Simulation summary

When intermetallic Mn$_{10}$FeOs (P1, No. 1) is calculated with r2SCAN+rVV10 (remark: doubtful: it includes the strain energy of another functional's geometry), the ΔE$_{mix}$ vs. Cm Mn$_{5}$Fe and Cm Mn$_{5}$Os is -5.338 meV atom⁻¹.